Cl₆Na₂Zr (space group R3̄) by DFT-LDA -> stiffness matrix element C13 12.37 GPa, stiffness matrix element C33 32.00 GPa, stiffness matrix element C44 10.57 GPa, polycrystalline Poisson's ratio ν (Hill average) 0.281